According to harmonic transition-state theory on rev-vdW-DF2, the dissociation of adsorbed SiCl3F into adsorbed SiCl3 and F on the Co/Si-terminated CoSi(100) surface (remark: this method missed its lab check on barriers; DFT didn't follow the whole path) has a log10 of the rate constant of the forward reaction in s⁻¹ at 200 °C of 8.8, a log10 of the rate constant of the forward reaction in s⁻¹ at 300 °C of 9.5, a log10 of the rate constant of the forward reaction in s⁻¹ at 400 °C of 9.9, a log₁₀(k_−1/s⁻¹), reverse step, per site with θ = 1 for each reacting adsorbate, T = 300 °C of 2.7 and a log10 of the reactive sticking probability at 300 °C of -2.2. At the B2GP-PLYP-D3(BJ)//ωB97X-D3(BJ) level, the gas-phase dissociation YH(OMe)2 → Y(OMe)2 + H (remark: not checked against measurements) shows a bond strength (BDE, 0 K) of 2.80 eV. According to transition-state theory on rev-vdW-DF2//r²SCAN+rVV10, CF3COOH adsorbed on bare Cu(111) surface (0.88 nm² cell, gas at 10 Pa) (remark: this method missed its lab check on desorption) has a log10 of the equilibrium fractional coverage of the molecular (non-dissociated) precursor state at 250 °C, ignoring its reactions of -9.4. According to optB88-vdW//rev-vdW-DF2, the dissociation of adsorbed CH3CHO into adsorbed CH3CO and H on the Al/Co-terminated CoAl(110) surface (remark: not checked against measurements) has a reaction energy for separately adsorbed reactants and products of -0.59 eV. At the B3LYP-D4/C-PCM level, the second transition state in the aqueous cleavage of the Ge-O bond of Ge(OH)3-OH by HCl (3 further explicit waters, etchant at 1 mol/L, its parts already together, associative path; at this point: H transfer) shows a Ge–O distance to the leaving group of 1.911 Å and an imaginary frequency magnitude of 559 1/cm. At the ωB97X-D3(BJ) level, gaseous Ni(CO)2⁻ (doublet, anion of: dicarbonylnickel) shows a zero-point energy E_ZP of 0.397 eV, a harmonic frequency of the softest vibrational mode of 46 1/cm and a harmonic wavenumber of the highest-frequency mode of 1969 1/cm. At the ωB97M-V without VV10//ωB97X-D3(BJ) level, gaseous GaCl2(NH2) (name: amidodichlorogallium) shows a μ of 2.50 D. According to r²SCAN+rVV10, the reaction Zn* + 2 F* + Ga(NMe2)3(g) → Zn vacancy + ZnF(NMe2)(g) + GaF(NMe2)2(g) at a top Zn atom (originally bonded to 4 F and 1 O) on fluorinated w-ZnO(10-10) (11.9 F/nm²) (1.34 nm² cell) (remark: this method missed its lab check on which materials etch; the surface is metastable, as it has a lower form) has an overall energy of reaction per atom etched of 2.59 eV. According to scalar-relativistic LDA, the isolated neutral Ca–Cd diatomic system (lowest electronic state found, head-on collision, by centre-of-mass energy) (remark: not checked against measurements) has a minimum approach distance at an energy of 1000 eV of 0.595 Å and a minimum approach distance at an energy of 3000 eV of 0.4051 Å. According to r²SCAN molecular dynamics, a knocked-on oxygen atom in silicon dioxide (α-quartz structure, bonded to 2 Si, 180-atom cell at 0 K, kicked about 3° off the line of one of its bonds, away from that neighbour, 43° from pointing at a bonded neighbour, 109° from the c axis, on a line that passes 1.1 Å from the Si atom 1.2 Å ahead) (remark: this method missed its lab check in oxides; from the kinematics of one head-on collision with a free atom) has an E_min of H ions to transfer E_d (any surviving defect) of 80.7 eV, an E_min of He ions to transfer E_d (any surviving defect) of 28.1 eV, an E_min of B ions to transfer E_d (any surviving defect) of 18.7 eV, an E_min of F ions to transfer E_d (any surviving defect) of 18.1 eV, an E_min of Ar ions to transfer E_d (any surviving defect) of 22.0 eV and an E_min of As ions to transfer E_d (any surviving defect) of 31.0 eV. At the hybrid DFT (HSE06) level, V_N near the Si3N4/GaN interface on the polar faces of GaN (0.8 Å into the GaN from interface 2, the N face, (000-1), of GaN against Si3N4, total charge +1, reaction: the N vacancy + H2 → 2 H on its cations) (remark: one path at one site in one model; the H2 is bound to the site; not checked against measurements) shows a forward activation energy of 0.04 eV, a reverse barrier of 1.35 eV and a reaction energy (negative = exothermic) of -1.31 eV. At the DFT (r2SCAN) level, ruthenium aluminide [Pm-3m, no. 221] (in compression along [100], other stresses relaxed) shows an elastic strain energy per atom under a compressive strain of 0.8% of 0.7 meV atom⁻¹, an elastic strain energy per atom under a compressive strain of 2% of 4.2 meV atom⁻¹, an elastic strain energy per atom under a compressive strain of 4% of 17.7 meV atom⁻¹, an elastic strain energy per atom under a compressive strain of 6% of 42.6 meV atom⁻¹, an elastic strain energy per atom under a compressive strain of 8% of 81.4 meV atom⁻¹ and an elastic strain energy per atom under a compressive strain of 10% of 137.1 meV atom⁻¹. At the r²SCAN+rVV10//rev-vdW-DF2 level, the reaction CHCHCHCHCHCO* → CCHCHCHCHCO* + H* on Rh(111) (remark: the same calculation in rev-vdW-DF2 missed its lab check; the slab's lower magnetic state isn't used) shows an activation energy from the adsorbed reactant of 0.32 eV. According to harmonic transition-state theory on rev-vdW-DF2, the reaction SiF2CH3* → CH3* + SiF2* on Ru(0001) (remark: this method missed its lab check on barriers) has a log10 of the rate constant of the forward reaction in s⁻¹ at 200 °C of 9.5, a log10 of the rate constant of the forward reaction in s⁻¹ at 300 °C of 10.0, a log10 of the rate constant of the forward reaction in s⁻¹ at 400 °C of 10.3 and a log₁₀(k_−1/s⁻¹), reverse step, per site with θ = 1 for each reacting adsorbate, T = 300 °C of 6.5. At the harmonic transition-state theory on r²SCAN+rVV10//rev-vdW-DF2 level, the reaction CHCHC* → C2H2* + C* on Ni/Si-terminated NiSi(111) (remark: the same calculation in rev-vdW-DF2 missed its lab check on barriers; the surface itself rearranges; a much lower path may exist) shows a log10 of the rate constant of the forward reaction in s⁻¹ at 200 °C of -6.1, a log10 of the rate constant of the forward reaction in s⁻¹ at 300 °C of -2.7, a log10 of the rate constant of the forward reaction in s⁻¹ at 400 °C of -0.4 and a log₁₀(k_−1/s⁻¹), reverse step, per site with θ = 1 for each reacting adsorbate, T = 300 °C of -2.4. According to r²SCAN-D4//ωB97X-D3(BJ), the gas-phase dissociative electron attachment e⁻ + SnH3(iPr) → SnH3⁻ + iPr (remark: not checked against measurements) has a thermodynamic threshold energy at 0 K of 0.42 eV. According to ωB97M-V/C-PCM//B3LYP-D4, the aqueous cleavage of the Si-Si bond of SiF-Si at a corner of a ten-atom cage cut from silicon and capped with H, as on a (111) face (a cluster model of silicon) by F⁻ (3 further explicit waters, etchant at 1 mol/L, associative path) (remark: this method missed its lab check; the change with temperature is unreliable; rough, as its top isn't a saddle; B3LYP-D4 and ωB97M-V disagree, so the saddle may be misplaced) has a base-10 logarithm of the per-bond Eyring rate in s⁻¹ at 80 °C and an etchant concentration of 1 mol L⁻¹ of 1.5. According to DFT (r2SCAN), Y-substituted wurtzite AlN (33.3% cation-site substitution) (stress-free, one quasi-random Al32Y16N48 cell) (remark: not checked against measurements) has a lattice parameter a of 3.350 Å and a lattice parameter c of 5.181 Å. At the RPBE//rev-vdW-DF2 level, Rh2Si (012) [Pnma, no. 62] (outer planes as cut: Si/Si/Rh/Rh at depths of 0.0/0.2/0.4/0.5 Å, axes: 5.5 × 3.9 × 7.4 Å) (remark: not checked against measurements) shows a vacuum work function of 4.64 eV. At the PBE0-D3(BJ)//ωB97X-D3(BJ) level, the gas-phase dissociative ionization e⁻ + HfCp(NMe2)3 → HfCp(NMe2)2 + NMe2⁺ + 2 e⁻ (remark: not checked against measurements; a ground state's spin is unsure; the ion is taken intact, though it has a lower isomer) shows a thermodynamic threshold energy at 0 K of 12.42 eV. According to DFT (r2SCAN), non-polar orthorhombic (Pbcn) HfO2 with Ba on 3.12% of the cation sites and compensating vacancies on 1.56% of the O sites (stress-free, one quasi-random Hf31BaO63 cell) (remark: not checked against measurements) has an E − E_Pca2_1 of 30.0 meV per formula unit. At the r²SCAN+rVV10 level, a neutral In atom on Si's site in clean Si(001)-2×1 (2.36 nm² cell) shows an average distance from the indium atom in the uppermost atomic layer to the host atoms bonded to it of 2.56 Å, a mean In–host bond length d_avg at a site in the second atomic layer of 2.67 Å, a mean length of the In atom's bonds to the host (in the third atomic layer (between the dimer rows)) of 2.54 Å, a mean length of the In atom's bonds to the host (in the third atomic layer (under a dimer row)) of 2.77 Å, a mean length of the In atom's bonds to the host (in the fourth atomic layer (between the dimer rows)) of 2.55 Å and an average bond length between an In atom in the sixth atomic layer and its host neighbors of 2.53 Å. According to HSE06 on r²SCAN geometries, an O atom (of a hydroxyl; neighbours Zn at 1.94 Å (which has 4 O), In at 2.15 Å (5 O), In at 2.30 Å (5 O); H at 1.016 Å; 1.02 Å from the defect) at interstitial H (charge +1; as a hydroxyl; nearest metals In at 2.5 Å, Ga at 2.5 Å, Zn at 2.5 Å, In at 2.5 Å and In at 3.0 Å) in amorphous form of InGaZnO4 (remark: such values missed their lab check; a learned potential made the glass; the sign means little, as η is near 1) has a nuclear quadrupole coupling constant C_Q of ¹⁷O of 3.76 MHz and a quadrupolar asymmetry parameter η_Q of 0.94. At the HSE06 on r²SCAN geometries level, an O atom (bonded to 2 In and 1 Zn; 3.18 Å from the defect) at an O vacancy holding one H (charge +1; as H on metal; the missing O was bonded to 4 In; nearest metals In at 2.0 Å, In at 2.3 Å, In at 2.4 Å, In at 2.4 Å and In at 3.4 Å) in amorphous indium gallium zinc oxide with an atomic ratio of In:Ga:Zn = 3:1:2 (remark: such values missed their lab check; a learned potential made the glass; the structure isn't a minimum in HSE06; includes a lasting rearrangement of the glass) shows a nuclear quadrupole coupling constant C_Q of ¹⁷O of 5.10 MHz.